Simulation summary

BiSb3S6, two-dimensional structure, εyy = +2%, other strain components zero, y in-plane and ⊥ shortest lattice vector
functional: PBE0@PBE
remark: doubtful
ionization energy: 6.26 eV

Pt4Zn3Si3 (P2/m)
functional: PET-OMAD-S (machine-learned potential)
volume: 15.4 Å³/atom

NiAs-type molybdenum mononitride, uniaxial strain ∥ [11-20]: +2%
functional: GGA-PBEsol
density of states within about 0.2 eV of the Fermi level: 0.468 states/eV per atom
mean Fermi velocity: 6.876 10⁵ m/s
energy relative to the unstrained cell: 5.634 meV/atom
uniaxial stress, positive in tension: 9.612 GPa

Cd4HgSe5 (I-4m2), biaxial ε∥ = +1%, (100) plane
functional: Stillinger-Weber (force field)
volume: 28.1 Å³/atom

Au2PbPSb (Amm2)
functional: SevenNet-l3i5 (machine-learned potential)
lowest optical phonon at the zone centre (negative if imaginary): -44.49 cm⁻¹

In3AlO6 (R-3), R3-type order, 12% pairs of dissimilar atoms
functional: SevenNet-0 (machine-learned potential)
transverse speed of sound in a polycrystal: 3.034 km/s
elastic Debye temperature: 441.6 K

BiSbSe2Te (R3m)
functional: SevenNet-l3i5+D3(BJ) (machine-learned potential)
lowest optical phonon at the zone centre (negative if imaginary): 44.18 cm⁻¹

In2GaAlO6 (P-6m2), +3% uniaxial strain along [0001]
functional: HSE06@PBE
calculated band gap: 3.09 eV

SrCa3F8 (Pm-3m), uniaxial strain ∥ [111]: +2%
functional: GGA-PBEsol
remark: without LO-TO splitting
top optical phonon: 390 cm-1

AuGaTe2 (P3m1), biaxial ε∥ = +1%, (0001) plane
functional: optB88-vdW
remark: doubtful
mean Fermi velocity: 3.570 10⁵ m/s

Pb3ZrTi2O9 (Pm), +1.2% biaxial strain in the (001) plane
functional: GGA-PBEsol
volume: 13.4 Å³/atom

C15 CaAl2 (Fd-3m), at 1 GPa
functional: GGA-PBEsol
density of states within about 0.2 eV of the Fermi level: 0.451 states/eV per atom
melting point: 1515 K
measured: CaAl2 (Fd-3m) at ambient pressure: melting point 1353 K